## cesium lead bromide (I4/mcm)
LDA results
total energy with respect to the Pm$\bar{3}$m structure: -23.11 meV/atom

## FeNi$_{3}$ (P6$_{3}$/mmc)
PBEsol+SOC results
remark: doubtful: it includes the strain energy of another functional's geometry
total energy with respect to the Pm$\bar{3}$m structure: 7.74 meV/atom

## strontium hafnate (P4mm)
WC results
remark: doubtful: it includes the strain energy of another functional's geometry
total energy with respect to the Pm$\bar{3}$m structure: 0.59 meV/atom

## D022 NbAl3 (I4/mmm)
RPA@r2SCAN results
total energy with respect to the Pm$\bar{3}$m structure: -184.5 meV/atom